orthorhombic GdCsF4 (Cmcm)
functional: DFT-r2SCAN
remark: the magnetic order is undecided
net magnetization: 0.0 μB per atom

monoclinic AlMgLiSi3As6 (Cc)
functional: DFT-r2SCAN
net magnetization: 0.0 μB per atom

hexagonal Zr3SiC2N2 (P63mc)
functional: DFT-r2SCAN
net magnetization: 0.0 μB per atom

chalcopyrite CdGeAs2
functional: HSEsol
net magnetization: 0.0 μB per atom

SrAl4O7 (C2/c)
functional: DFT-HSE06
net magnetization: 0.0 μB per atom

monoclinic BeSrBa2O4 (C2/c)
functional: r²SCAN+rVV10
net magnetization: 0.0 μB per atom

Magnéli phase V6O11
functional: r²SCAN+U
net magnetization: 0.5 μB per atom

monoclinic MoTaO5 (C2/c)
functional: r²SCAN+U
remark: the magnetic order is undecided
net magnetization: 0.1 μB per atom

orthorhombic Nd2Te3 (Pnma)
functional: DFT-r2SCAN
remark: 4f moments left out
net magnetization: 0.0 μB per atom

CdSn23O36 (P1)
functional: rev-vdW-DF2
net magnetization: 0.0 μB per atom

rhombohedral Al12O17 (R3m)
functional: DFT-r2SCAN
net magnetization: 0.0 μB per atom

orthorhombic ordered Zr0.25Ti0.75O2 (C222)
functional: DFT-r2SCAN
net magnetization: 0.0 μB per atom

monoclinic Ir2YO6 (C2/m)
functional: DFT-r2SCAN
net magnetization: 0.0 μB per atom

monoclinic NH4Cd2F5 (P21/m)
functional: r²SCAN+rVV10
net magnetization: 0.0 μB per atom

orthorhombic AgCs2AsTe4 (Fddd)
functional: r²SCAN+rVV10
net magnetization: 0.0 μB per atom

trigonal Sn3PbO8 (P-3m1)
functional: r²SCAN+rVV10
net magnetization: 0.0 μB per atom